First-principles data

Task: estimate the PET-OMAD-S (machine-learned potential) result for V₂W₂B₃C (Cm) (remark: doubtful: the cell and its end members may not have kept one structure).
Answer: mixing energy relative to VWB₂ and VWC₂ in the Amm2 structure 84.63 meV/atom